DFT results

Ti2AuC [R-3m] was studied in DFT (PBEsol), where its resistivity times mean free path, ρλ (mean over directions) equals 9.738 10⁻¹⁶ Ω m², its resistivity times mean free path, ρλ (in the basal plane) equals 7.603 10⁻¹⁶ Ω m², its resistivity times mean free path, ρλ (along c) equals 22.21 10⁻¹⁶ Ω m², its Poisson's ratio (Hill average) equals 0.334, its longitudinal speed of sound in a polycrystal equals 5.311 km/s and its transverse speed of sound in a polycrystal equals 2.650 km/s. Within DFT (PBEsol), RuMoGe [P-6m2] is found to have a resistivity times mean free path, ρλ (mean over directions) of 13.45 10⁻¹⁶ Ω m², a resistivity times mean free path, ρλ (in the basal plane) of 12.67 10⁻¹⁶ Ω m², a resistivity times mean free path, ρλ (along c) of 15.32 10⁻¹⁶ Ω m², a Poisson's ratio (Hill average) of 0.324, a longitudinal speed of sound in a polycrystal of 6.121 km/s and a transverse speed of sound in a polycrystal of 3.124 km/s. Within DFT (PBEsol), Ag2ZnGa [I-4m2] is found to have a resistivity times mean free path, ρλ (mean over directions) of 10.50 10⁻¹⁶ Ω m², a resistivity times mean free path, ρλ (in the basal plane) of 9.238 10⁻¹⁶ Ω m², a Poisson's ratio (Hill average) of 0.393, a longitudinal speed of sound in a polycrystal of 3.774 km/s, a transverse speed of sound in a polycrystal of 1.586 km/s and an elastic Debye temperature of 212.8 K. Within DFT (PBEsol), NiRh2Sc [P4/mmm] is found to have a resistivity times mean free path, ρλ (mean over directions) of 6.801 10⁻¹⁶ Ω m², a resistivity times mean free path, ρλ (in the basal plane) of 6.410 10⁻¹⁶ Ω m², a resistivity times mean free path, ρλ (along c) of 7.746 10⁻¹⁶ Ω m², a Poisson's ratio (Hill average) of 0.304, a longitudinal speed of sound in a polycrystal of 5.800 km/s and a transverse speed of sound in a polycrystal of 3.079 km/s. AlCu2Y [R-3m] was studied in DFT (PBEsol), where its resistivity times mean free path, ρλ (mean over directions) equals 13.55 10⁻¹⁶ Ω m², its resistivity times mean free path, ρλ (in the basal plane) equals 11.32 10⁻¹⁶ Ω m², its resistivity times mean free path, ρλ (along c) equals 22.40 10⁻¹⁶ Ω m², its Poisson's ratio (Hill average) equals 0.287, its longitudinal speed of sound in a polycrystal equals 4.718 km/s and its transverse speed of sound in a polycrystal equals 2.576 km/s. Within DFT (PBEsol), AgCa2 [I4/mmm] is found to have a resistivity times mean free path, ρλ (mean over directions) of 13.84 10⁻¹⁶ Ω m², a resistivity times mean free path, ρλ (in the basal plane) of 13.66 10⁻¹⁶ Ω m², a resistivity times mean free path, ρλ (along c) of 14.21 10⁻¹⁶ Ω m², a Poisson's ratio (Hill average) of 0.287, a longitudinal speed of sound in a polycrystal of 3.687 km/s and a transverse speed of sound in a polycrystal of 2.015 km/s. Within DFT (PBEsol), CuMoZrHf [P4mm] is found to have a resistivity times mean free path, ρλ (mean over directions) of 9.332 10⁻¹⁶ Ω m², a resistivity times mean free path, ρλ (in the basal plane) of 8.864 10⁻¹⁶ Ω m², a resistivity times mean free path, ρλ (along c) of 10.44 10⁻¹⁶ Ω m², a Poisson's ratio (Hill average) of 0.345, a longitudinal speed of sound in a polycrystal of 4.508 km/s and a transverse speed of sound in a polycrystal of 2.195 km/s. Within DFT (PBEsol), CuPt2Sc [I4/mmm] is found to have a resistivity times mean free path, ρλ (mean over directions) of 12.97 10⁻¹⁶ Ω m², a resistivity times mean free path, ρλ (in the basal plane) of 14.23 10⁻¹⁶ Ω m², a resistivity times mean free path, ρλ (along c) of 11.01 10⁻¹⁶ Ω m², a Poisson's ratio (Hill average) of 0.322, a longitudinal speed of sound in a polycrystal of 4.580 km/s and a transverse speed of sound in a polycrystal of 2.347 km/s. Within DFT (PBEsol), CuAuPt2 [P4mm] is found to have a resistivity times mean free path, ρλ (mean over directions) of 7.724 10⁻¹⁶ Ω m², a resistivity times mean free path, ρλ (in the basal plane) of 6.590 10⁻¹⁶ Ω m², a resistivity times mean free path, ρλ (along c) of 11.78 10⁻¹⁶ Ω m², a Poisson's ratio (Hill average) of 0.368, a longitudinal speed of sound in a polycrystal of 4.100 km/s and a transverse speed of sound in a polycrystal of 1.871 km/s. Within r2SCAN meta-GGA, Ag5Ti [P4/mmm] (using the ZrAg5 cell parameters) is found to have a resistivity times mean free path, ρλ (mean over directions) of 13.29 10⁻¹⁶ Ω m², a resistivity times mean free path, ρλ (in the basal plane) of 12.41 10⁻¹⁶ Ω m² and a resistivity times mean free path, ρλ (along c) of 15.46 10⁻¹⁶ Ω m². Cu2NiPt [I4/mmm] was studied in DFT (PBEsol), where its resistivity times mean free path, ρλ (mean over directions) equals 6.793 10⁻¹⁶ Ω m², its resistivity times mean free path, ρλ (in the basal plane) equals 5.993 10⁻¹⁶ Ω m², its resistivity times mean free path, ρλ (along c) equals 9.266 10⁻¹⁶ Ω m², its energy relative to the P4/mmm structure equals 5.02 meV/atom, its Poisson's ratio (Hill average) equals 0.368 and its longitudinal speed of sound in a polycrystal equals 4.750 km/s. InWHf2 [P4/mmm] was studied in DFT (PBEsol), where its resistivity times mean free path, ρλ (mean over directions) equals 14.93 10⁻¹⁶ Ω m², its resistivity times mean free path, ρλ (in the basal plane) equals 13.72 10⁻¹⁶ Ω m², its resistivity times mean free path, ρλ (along c) equals 18.15 10⁻¹⁶ Ω m², its Poisson's ratio (Hill average) equals 0.298, its longitudinal speed of sound in a polycrystal equals 4.037 km/s and its transverse speed of sound in a polycrystal equals 2.167 km/s.